Calculated properties

r2SCAN+U predicts that hexagonal O₃W (P6) has a density of 6.76 g/cm³ and an energy above competing phases of 9 meV/atom. In experiments on O3W (P21/c), the density is 7.16 g/cm³ (crystalline, approximate).
r²SCAN predicts that monoclinic AlGaP₂ (Cm) has a density of 3.08 g/cm³, an energy above competing phases of 169 meV/atom and a cohesive energy of 3.77 eV/atom.
r²SCAN gives orthorhombic BNZr₄ (Imma) a density of 6.12 g/cm³, an energy above competing phases of 51 meV/atom, a cohesive energy of 6.53 eV/atom and a states at Fermi level of 0.34 per eV per atom.
r2SCAN+rVV10 predicts that cubic PoSn (Fm3̄m) has a density of 8.07 g/cm³, an energy above competing phases of -36 meV/atom, a cohesive energy of 3.10 eV/atom and a states at Fermi level of 0.01 per eV per atom.
r2SCAN+rVV10 gives RbGe (P-43n) a density of 3.73 g/cm³, an energy above competing phases of -116 meV/atom and a cohesive energy of 2.73 eV/atom. Experimentally, it has a density of 3.66 g/cm³ (cubic, X-ray density).
r²SCAN gives cubic Al₈CoCu₇Ga₈ (F4̄3m) a density of 5.70 g/cm³, an energy above competing phases of 24 meV/atom, a cohesive energy of 3.65 eV/atom and a states at Fermi level of 0.29 per eV per atom.
r²SCAN gives orthorhombic Ac₂HgPd (Amm2) a density of 10.14 g/cm³, a cohesive energy of 3.56 eV/atom and a states at Fermi level of 0.736 per eV per atom.
rev-vdW-DF2 gives tetragonal Bi₂C₂O₆ (I4̄2m) a density of 6.37 g/cm³ and an energy above competing phases of 161 meV/atom.
r²SCAN gives trigonal N₄Ta₂Ti₃ (P3̄m1) a density of 9.62 g/cm³, an energy above competing phases of 30 meV/atom, a cohesive energy of 7.07 eV/atom and a states at Fermi level of 0.38 per eV per atom.
r²SCAN gives tetragonal SeTa₂ (P4/mmm) a density of 12.38 g/cm³, an energy above competing phases of 25 meV/atom, a cohesive energy of 6.65 eV/atom and a states at Fermi level of 0.56 per eV per atom.
r²SCAN predicts that TlBaLaSi3O9 (P-1) has a density of 5.11 g/cm³, an energy above competing phases of 26 meV/atom and a cohesive energy of 6.21 eV/atom.
r²SCAN predicts that orthorhombic B₂IrW₂ (Pnnm) has a density of 17.18 g/cm³, an energy above competing phases of 55 meV/atom, a cohesive energy of 7.41 eV/atom and a states at Fermi level of 0.39 per eV per atom.
r²SCAN gives orthorhombic BNb₂Ti (Pmmn) a density of 7.10 g/cm³, an energy above competing phases of 43 meV/atom, a cohesive energy of 6.34 eV/atom and a states at Fermi level of 0.95 per eV per atom.
r2SCAN+U predicts that tetragonal O₄TaTi (I4₁md) has a density of 7.09 g/cm³ and an energy above competing phases of -46 meV/atom.
PBEsol predicts that Sc3Zr4Tc16Zn (P3m1) has a density of 9.02 g/cm³, an energy above competing phases of 36 meV/atom and a states at Fermi level of 1.10 per eV per atom.
r2SCAN+rVV10 predicts that orthorhombic BaCu₃LaSb₄Th (I2₁2₁2₁) has a density of 8.08 g/cm³, an energy above competing phases of 33 meV/atom and a cohesive energy of 4.46 eV/atom.
r²SCAN predicts that fluorite-type Al₂Pt (Fm3̄m) has a density of 8.06 g/cm³, an energy above competing phases of -31 meV/atom, a cohesive energy of 5.26 eV/atom and a states at Fermi level of 0.38 per eV per atom. Experiment gives it a density of 7.963 g/cm³ (X-ray).
r²SCAN predicts that Sr6YGa(BO3)6 (R-3) has a density of 4.40 g/cm³, an energy above competing phases of -16 meV/atom and a cohesive energy of 6.36 eV/atom.
r²SCAN predicts that tetragonal CaCs₂H₄ (I4/mmm) has a density of 3.14 g/cm³, an energy above competing phases of -5 meV/atom and a cohesive energy of 2.28 eV/atom.
r²SCAN gives BaYbMg3F10 (P21/c) a density of 5.10 g/cm³, an energy above competing phases of 48 meV/atom and a cohesive energy of 5.10 eV/atom.
r2SCAN+U predicts that Mg9Fe3Al8Si12O48 (C2) has a density of 3.76 g/cm³ and an energy above competing phases of 16 meV/atom.
r2SCAN+rVV10 gives rhombohedral Ir₂Si₃Te₃ (R3̄) a density of 8.22 g/cm³, an energy above competing phases of 6 meV/atom and a cohesive energy of 5.08 eV/atom.
r²SCAN gives monoclinic Hf₃O₁₂Pb₄Ti (Pc) a density of 9.58 g/cm³ and a cohesive energy of 6.16 eV/atom.
r²SCAN gives monoclinic Cs₄NiP₃PdSb (P2₁/m) a density of 4.55 g/cm³, an energy above competing phases of 42 meV/atom and a cohesive energy of 3.01 eV/atom.